Simulation summary

compound & case & theory & remark & result \\
\hline
initially bare W(110), then modified (added O: 4.7 per nm²) & recoil ejection of WO from the surface, kick along the outward normal to the group WO as a whole with ligands that it shared with its neighbours, which has 10 W-W, 1 W-O and 2 O-W bonds to the surface and whose W lies 1.15 Å below the highest atom, 0.85 nm² cell at 0 K & DFT-r2SCAN & - & mean Bader charge of the O bonded to it (before the kick) -1.06 e; mean Bader charge of the W bonded to it (before the kick) 0.21 e \\
a-InGaZnO$_{4}$ with each replaced O exchanged for 2 F, 0.9 per nm², starting from the bare surface & recoil ejection of InF from the surface, kick along the outward normal to the group InF as a whole with ligands that it shared with its neighbours, which has 3 In-O and 1 F-Ga bonds to the surface and whose In lies 1.10 Å below the highest atom, 1.16 nm² cell at 0 K & DFT-r2SCAN & a learned potential made the glass & mean Bader charge of the O bonded to it (before the kick) -1.21 e \\